Simulation summary

Formula	System	Theory	Remark	Result
SiMe3(NMe2) adsorbed on α-cristobalite SiO2(101) with 2.4 OSiMe3 and 2.4 OH per nm²	coverage 0.61 per nm², intact	r²SCAN+rVV10	one of several forms of this termination	shortest H···N hydrogen-bond distance (surface O-H donor) 1.74 angstrom; largest change in Si-N bond length on adsorption 0.040 angstrom; largest change in C-N bond length on adsorption 0.021 angstrom
HF on β-Si3N4(0001) (6.0 Si-H/nm², 6.0 NH/nm²)	coverage 0.67 per nm², intact	r²SCAN+rVV10	-	smallest H-acceptor separation among adsorbate-donated F-H···N hydrogen bonds 1.64 angstrom; largest change in F-H bond length on adsorption 0.067 angstrom
SiHMe(OEt)2 adsorbed on hydroxylated α-Al2O3(0001), with 15.3 bridging OH per nm²	coverage 0.73 per nm², intact	r²SCAN+rVV10	-	smallest H-acceptor separation among surface-donated O-H···O hydrogen bonds 1.92 angstrom; largest change in Si-O bond length on adsorption 0.018 angstrom; largest change in C-O bond length on adsorption 0.016 angstrom
N2H4 adsorbed on Si(100)-(2×1), with one NH2 and one H on each dimer, and every NH2 on the same side of the row	coverage 0.85 per nm², intact	r²SCAN+rVV10	-	smallest H-acceptor separation among surface-donated N-H···N hydrogen bonds 2.07 angstrom; largest change in N-H bond length on adsorption 0.006 angstrom; largest adsorption-induced change in N-N bond length 0.000 angstrom